Simulation summary

At the DFT-r2SCAN level, Sr2ScF7 in P21/c shows a shear modulus of 38 GPa and a Young's modulus of 98 GPa. According to r2SCAN, Reuss's bound at 300 K, monoclinic Li₄Sr₃Ge₂N₆ in #12 has a Reuss bulk modulus at 300 K by r2SCAN of 84.8 GPa. According to r2SCAN's bands fitted to HSE06's (with spin-orbit coupling), orthorhombic MgHg₂Se₃ in #44 has a band gap of the bands used, in HSE06 with spin-orbit coupling of 0.88 eV. According to HSE06+D3, tetragonal AgBiCr₂O₈ in #82 has a magnetic moment of 0.00 μB per atom. According to BSE on r2SCAN, triclinic Pb₃P₄O₁₃ in #2 has a linear dichroism of the O K edge of 2.44 Mb and a depth of the O K edge's first peak under the conduction band by the Bethe-Salpeter equation of 0.3 eV. According to DFT-r2SCAN, Ho2SBr2 in R-3m has a least plasma energy over polarisations of 0.23 eV, a ratio of the second-greatest to the greatest of the three principal plasma energies of 1, a share of sunlight that a flat surface absorbs of 48 %, a transmittance of daylight through a film 10 nm thick of 75 %, a plasmonic quality −ε1/ε2 at 633 nm of 0.00 and a reflectance at 633 nm of 54 %. According to r2SCANh, monoclinic barium trimolybdate in #14 has a magnetic moment of 0.00 μB per atom. According to Meep, on r2SCAN, orthorhombic Th₃SiBi₂ in #70 has a contrast of the mask's dense lines of 91.2 % and a mask's difference in best focus between two pitches of 12.8 nm.